First-principles data

## reaction Ru(MeCp)2* → Ru(cyclo[C(CH2)CHCHCHCH])(MeCp)* + H* on Ru(0001) precovered with 7.5 NH per nm², supercell area of 1.59 nm²
r2SCAN+rVV10//rev-vdW-DF2 results
remark: the same calculation in rev-vdW-DF2 missed its lab check on clean surfaces' barriers; the layer has a lower arrangement that the search missed; it binds differently on the clean surface
energy of the transition state less that on the clean surface, both relative to the gas: 0.87 eV

## the reaction (CH3)2NNH2* → N(CH3)2* + NH2* on Rh(111) precovered with 3.0 CH2CHCH2 per nm², 1.01 nm² cell
RPBE//rev-vdW-DF2 results
energy of the transition state less that on the clean surface, both relative to the gas: 1.47 eV

## transfer of one hydrogen atom from HCHO* to the surface, leaving HCO*, on Ir(111) initially covered with 1.9 Cp rings/nm², supercell area of 1.61 nm²
rev-vdW-DF2 results
remark: this method missed its lab check on clean surfaces' barriers; the layer has a lower arrangement that the search missed; the saddle is mainly another motion than the bond's breaking; the clean surface's cell may differ in width; the clean surface's value is doubtful
energy of the transition state less that on the clean surface, both relative to the gas: 0.01 eV

## H2(a) → 2 H(a) over Mo(321) predosed with I to 6.3 atoms/nm², supercell area of 1.11 nm²
RPBE//rev-vdW-DF2 results
remark: getting through the layer probably has a higher barrier; the saddle is mainly another motion than the bond's breaking; it binds differently on the clean surface
energy of the transition state less that on the clean surface, both relative to the gas: 0.49 eV